PBEsol ΔSCF on r²SCAN+rVV10 geometries predicts that a surface Hf atom (bonded to 6 O, and to C of the adsorbate; 0.9 Å below the adsorbate-free surface's top heavy atom; one of 2 alike) beside the adsorbed product of the step CCTBA → CO* + C11H10Co2O5* (CCTBA dissociates at its Co-C bond) on bare (-111) surface of monoclinic HfO2 (surface coverage 0.76 nm⁻²) (remark: its lab check passed, but had no case like this; its calibration, in a metal, may not carry over; the product may have lower forms; less sure, as electrons probably drifted into a level that the hole pulls down; less sure for a transition metal in a compound) has a Hf 4f7/2 BE (vs. E_vac of the adsorbate-free surface, one-point calibration to experiment) of 21.09 eV.
HSE06 predicts that a complex of silicon replacing aluminum and hafnium replacing aluminum in theta-Al2O3 (space group C2/m) (charge +1, spin 1/2, on the Al site with 4 O at a mean 1.77 Å and the Al site with 6 O at a mean 1.93 Å, about Cs symmetry, nucleus: Hf with 6 O at 2.03 to 2.25 Å, part of the defect and with the most spin) (remark: this charge is never the stable one) has an integrated spin magnetization in the atom's Voronoi volume of 0.430 electrons, a PAW-sphere s spin population of the atom of 0.009 electrons, an integrated p spin density inside the atomic PAW sphere of 0.006 electrons and a d-projected spin magnetization within the atom's PAW sphere of 0.341 electrons.
HSE06 on r²SCAN geometries gives an O atom (bonded to 2 In and 1 Zn; 2.32 Å from the defect) at interstitial H (charge +1; as a hydroxyl; nearest metals In at 2.4 Å, In at 2.4 Å, Ga at 2.4 Å, Zn at 2.6 Å and Zn at 3.2 Å) in a-In–Ga–Zn–O with cation ratio In:Ga:Zn = 3:1:2 (remark: such values missed their lab check; a learned potential made the glass) a C_Q(¹⁷O) of 5.29 MHz.
rev-vdW-DF2 gives the reaction Co(EtCp)2* + H* → Co(EtCp)* + EtCpH* on Co(0001) (EtCpH: 1-ethylcyclopentadiene) (remark: this method puts whole depositions too far uphill) a reaction energy for separately adsorbed reactants and products of -0.71 eV.
r²SCAN gives a Zn atom (bonded to 4 O; 2.79 Å from the defect) at interstitial H (charge -1; as a hydroxyl; nearest metals Zn at 2.4 Å, Zn at 2.5 Å, Zn at 2.8 Å, Zn at 2.8 Å and Zn at 2.8 Å) in amorphous InZnO_x (In/Zn = 1/1) (remark: such values missed their lab check; a learned potential made the glass; it may ionize in a larger cell; metals trap two of the electrons, and in HSE06 such forms are almost never as stable as charge +1) a ⁶⁷Zn NQCC (C_Q) of -16.2 MHz and an EFG asymmetry parameter η of 0.47.
optB86b-vdW on r²SCAN geometries gives niobium replacing silicon in WSi2 (space group I4/mmm) (remark: not checked against measurements; may not be converged with the cell's size) a solution energy of Nb relative to bulk Nb and bulk Si of 2.60 eV.
r²SCAN with a full core hole gives an O atom (neighbours Zn at 1.96 Å (which has 4 O), Zn at 1.98 Å (4 O), Zn at 2.01 Å (4 O), In at 2.20 Å (6 O); 2.57 Å from the defect) at an O vacancy (charge 0; the missing O was bonded to 1 Ga and 3 Zn; nearest metals Ga at 1.4 Å, Zn at 1.7 Å, Zn at 2.0 Å, Zn at 2.2 Å and In at 2.9 Å) in amorphous In-Ga-Zn oxide (In:Ga:Zn = 1:1:2) (remark: such values missed their lab check; a learned potential made the glass) an O K-edge XAS onset shift vs. the same atom in the defect-free structure of -0.04 eV and an O K-edge NEXAFS centroid shift referenced to the same atom without the defect of 0.05 eV.
r²SCAN+rVV10 predicts that polar orthorhombic (Pca21) Hf0.5Zr0.5O2 (in-plane lattice fixed to the polar phase's (011) plane at +3% biaxial strain, most stable orientation of this phase, one Hf16Zr16O64 special quasirandom structure) (remark: not checked against measurements) has an energy relative to the polar orthorhombic Pca2_1 film of 0.0 meV per formula unit.